First-principles data

At the LAK on r2SCAN geometries level, an In atom (bonded to 6 O at 2.07 to 2.29 Å) in a-InGaO (In:Ga = 2:1) (melt-quench model no. 5, without defects) (remark: such values missed their lab check, which had only other elements; a learned potential made the glass) shows a QCC C_Q for In-115 of -183 MHz.